First-principles data

Q: What does PBEsol give for ordered GaSe0.5S0.5 (space group P2/m)?
A: The direction-averaged hole mass m_h (harmonic mean) is 0.553 m0.

Task: estimate the PBEsol result for ZnSnCl6 (space group R-3).
Answer: B_0 29 GPa

Task: estimate the PET-OMAD-S (machine-learned potential) result for CuO (space group P4_2/mmc) (biaxially strained by +2.25% in the (110) plane).
Answer: strain-induced change in total energy 3.638 meV atom⁻¹ and average in-plane normal stress (+ tensile, − compressive) 2.437 GPa

Q: What does PBEsol+DMFT give for SrPbLa2CoTe2O12 (space group R3)?
A: The largest screened d-shell local moment in the paramagnetic phase is 2.858 Bohr magnetons and the maximum equal-time d-shell moment is 2.887 Bohr magnetons.

Task: estimate the PBEsol result for Ag2HgSiS2Te2 (space group C2).
Answer: electron effective mass 0.09 m0

Q: What does PBEsol give for Pb3Cd5S8 (space group P3m1)?
A: The mean atomic volume is 27.9 Å³/atom.

Q: What does PET-MAD-S 1.6 (machine-learned potential) give for Pb2CdSnS4 (space group Cmmm)?
A: The Voigt–Reuss–Hill shear modulus is 27.03 GPa, the polycrystalline Young's modulus (Hill) is 70.43 GPa, the Poisson's ratio ν_H in the Hill approximation is 0.303, the speed of sound (longitudinal, polycrystalline) is 3.835 km/s, the aggregate shear-wave velocity V_S is 2.040 km/s and the Debye characteristic temperature from elastic data is 232.9 K.

Q: What does PBEsol give for BaNiIrSi2 (space group I-4m2)?
A: The computed band gap is 0.00 eV.

Task: estimate the r2SCAN0 result for KInBr3 (space group R3).
Answer: computed lowest direct bandgap 3.686 eV

Task: estimate the r²SCAN result for Pt2Si3 (space group P-4c2).
Answer: density of states N(E) averaged over approximately E_F ± 0.4 eV 0.346 states/eV per atom

Q: What does HSE06 give for Nb6Pd7 (space group R-3m)?
A: The mean atomic volume is 16.2 Å³/atom.

Task: estimate the vdW-DF3-opt2 result for In2Al4N5As (space group P3m1).
Answer: ΔH_f -0.73 eV per atom